Computed values

Hg3MgS3Te [Pmn21] | DFT-PBEsol | G_H: 14.69 GPa | E_VRH: 40.31 GPa | Poisson's ratio (Hill): 0.372 | longitudinal wave velocity of the polycrystalline aggregate: 3.308 km/s | transverse sound velocity v_t of the polycrystalline aggregate: 1.492 km/s
Pd5Tl [Cmmm] | PET-OMat-S (machine-learned potential) | G_H: 35.61 GPa | E_VRH: 98.50 GPa | Poisson's ratio (Hill): 0.383 | longitudinal wave velocity of the polycrystalline aggregate: 3.887 km/s | transverse sound velocity v_t of the polycrystalline aggregate: 1.693 km/s | Debye temperature Θ_D from the average sound velocity: 224.1 K
SnSrSe2 [R-3m] | PET-OMAD-S (machine-learned potential) | G_H: 26.32 GPa | E_VRH: 66.86 GPa | elastic tensor component C11: 79.50 GPa | elastic tensor component C12: 25.97 GPa | elastic tensor component C13: 38.32 GPa | elastic tensor component C33: 72.39 GPa
AuV5 [Cmmm] | SevenNet-l3i5 (machine-learned potential) | G_H: 46.87 GPa | E_VRH: 129.1 GPa | Poisson's ratio (Hill): 0.377 | longitudinal wave velocity of the polycrystalline aggregate: 5.189 km/s | transverse sound velocity v_t of the polycrystalline aggregate: 2.308 km/s | Debye temperature Θ_D from the average sound velocity: 320.2 K